DD-r2SCAN predicts that the yttrium–fluorine complex (Y_Zr–F_O) in baddeleyite (ZrO2) (most stable geometry for each charge state) (remark: the supercell may bias an open shell's anisotropy; not checked against measurements) has a lowest eigenvalue of the elastic dipole tensor in charge state +1, with the Fermi level at the VBM (positive for lattice expansion) of 5.2 eV, an intermediate principal double-force moment of the defect (elastic dipole, positive = expansive), charge +1, Fermi level at the top of the valence band of 8.8 eV and a largest principal value of the elastic dipole tensor in charge state +1 with the Fermi level at the VBM (positive for lattice expansion) of 10.7 eV.
optB88-vdW//rev-vdW-DF2 predicts that dmap dissociation from adsorbed Al(C2H5)2(dmap) on Al-terminated Ni2Al3(10-11) (dmap: 1-dimethylamino-2-propoxide) (remark: the same calculation in rev-vdW-DF2 missed its lab check) has a barrier height from the adsorbed reactant to the transition state of 0.53 eV and a transition-state energy relative to the gas-phase reactant of -1.54 eV.
rev-vdW-DF2 gives MoCp(CO)2(NO) adsorbed on Mo(110) precovered with 9.1 CO per nm² (1.75 nm² cell) (remark: an adsorbed state may be short-lived) a net Bader charge of the adsorbate of -2.33 e, an adsorption-induced work function change of -0.60 eV and an upper end of the adsorbate's harmonic vibrational spectrum of 3170 cm-1.
LAK + Landauer transport predicts that Sn at the Σ5 (310)[001] symmetric tilt grain boundary in fcc Ir (substituting for Ir, 4.28 solute atoms per nm²) (remark: the same calculation in r2SCAN missed its lab check on pure metals' clean boundaries; the solute changed the boundary's structure; may not be converged) has a Δγ_GB (specific resistance change from the clean GB) of 0.062 fΩ m², a specific resistance of 0.882 fΩ m², a mean electron reflectance of 64.0 % and an area-normalized Landauer conductance of 0.7256 ×10¹⁵ S/m².
ωB97M-V//ωB97X-D3(BJ) predicts that the gas-phase dissociation Se(OH)(OtBu) → Se(OH) + OtBu (remark: not checked against measurements) has a D_0 of 2.47 eV.
r²SCAN predicts that a pair of substitutional chlorine (replacing rhodium) and interstitial oxygen atoms in cubic Rh (space group Fm-3m) (108-site cell, 3.10 Å separation, no common host neighbours, O with 4 Rh neighbours) has a change in relaxation volume upon pair formation of 0.2 Å3, a greatest distance moved by a host atom of 0.29 Å, a Bader charge on Cl of -0.41 e, a minimum Cl-Rh distance of 2.38 Å, a displacement of Cl from the ideal lattice site of 0.46 Å and a Bader charge on O of -0.86 e.
r2SCAN+rVV10 gives the reaction P-O + CH3OH → P-OCH3 + H-O of one molecule with one P-O bond in borophosphosilicate glass with a 3:2:14 molar ratio of boron to phosphorus to silicon (model composition Si28B6P4O75) (at one 1.57 Å bond selected for low product energy, attacked P coordinated by 4 O, leaving O by 1 P and 1 Si, P–O–Si angle 151°) (remark: not checked against measurements; the glass is a bond-switching model) an energy of the pre-reaction complex relative to the gas-phase molecule and the bare glass of -0.67 eV.
r2SCAN-D4//ωB97X-D3(BJ) gives the gas-phase dissociative ionization e⁻ + Te(NMe2)(OH) → Te(OH) + NMe2⁺ (rearranged) + 2 e⁻ (remark: not checked against measurements) a thermochemical threshold at 0 K of 7.76 eV.
DD-PBE0 on HSE06 geometries predicts that Pt on C's site in C (space group Fd-3m) (charge +1, spin 1/2, about C3v symmetry, nucleus: C with 4 C at 1.52 to 1.55 Å, 5.45 Å from the atom with the most spin, mean of 3 alike) has a ¹³C isotropic hyperfine parameter a_iso of 10.8 MHz, a b(¹³C) (where A∥ = a + 2b) of 1.36 MHz and a N↑ − N↓ in the atom's Voronoi cell of 0.010 electrons.
PBEsol on r2SCAN geometries gives an interstitial Sc atom in organosilicate glass (SiCOH) with a single methyl group per Si (ground-state site in each structural model, averaged over models) (remark: not checked against measurements; the glass is a bond-switching model) a (2+/1+) charge transition level above the VBM of 1.19 eV and a (1+/0) charge transition level above the VBM of 4.41 eV.
LAK on r2SCAN geometries gives an O atom (bonded to 1 Ga and 2 Zn; 2.41 Å from the defect) at an O vacancy with one H 2.4 Å away (charge -1; as H on metal; the missing O was bonded to 1 Ga and 2 Zn; the metals nearest to the vacant site are Ga at 1.4 Å, Zn at 1.6 Å, Zn at 1.7 Å, Ga at 3.3 Å and Ga at 3.4 Å) in amorphous ternary oxide containing gallium and zinc in a mole ratio of 1 to 1 (remark: such values missed their lab check; a learned potential made the glass; metals trap two of the electrons) a nuclear quadrupole coupling constant C_Q of ¹⁷O of 3.99 MHz.
r²SCAN gives polar o-HfO2 with 6.25% of the cations replaced by Gd and 1.56% of the O sites left vacant as compensation (biaxially strained (+1%) (111) film, single Hf30Gd2O63 SQS, coherent polarization reversal, O-crossing path through Pbcm (cation planes traversed)) (remark: not checked against measurements) a ferroelectric switching energy barrier of 176.3 meV per formula unit, an energy offset of the reversed-polarization state from the starting state, without dopant migration of 1.1 meV per formula unit and a spontaneous polarisation along c, taken as half the switched charge of 69.6 μC/cm².